Calculations on orthorhombic CaMg3H8 in Immm with PBEsol yield an average distance from Ca to its 6 nearest neighbors of 2.163 Å.